Calculated properties

Compound, Symmetry, Theory, Electronic DOS in a window of about ±0.4 eV centered on the Fermi energy [states/eV per atom]
N₃TiZr₂, No. 164, GGA-PBEsol, 0.347